DFT-HSE06 predicts that monoclinic Al$_{2}$Ti$_{8}$CN$_{3}$O$_{2}$ [Cm] (remark: doubtful: it includes the strain energy of another functional's geometry) has an enthalpy of mixing ΔH$_{mix}$ from the P$\bar{6}$m2 end members Ti$_{4}$AlC$_{2}$O and Ti$_{4}$AlN$_{2}$O of -14.98 meV per atom. DFT-HSE06 predicts that orthorhombic AlTi$_{4}$CNO [Imm2] (remark: doubtful: it includes the strain energy of another functional's geometry) has an enthalpy of mixing ΔH$_{mix}$ from the P$\bar{6}$m2 end members Ti$_{4}$AlC$_{2}$O and Ti$_{4}$AlN$_{2}$O of -30.93 meV per atom. HSEsol gives Ti8Al2C3NO2 [Cm] (remark: doubtful: it includes the strain energy of another functional's geometry) an enthalpy of mixing ΔH$_{mix}$ from the P$\bar{6}$m2 end members Ti$_{4}$AlC$_{2}$O and Ti$_{4}$AlN$_{2}$O of -18.71 meV per atom.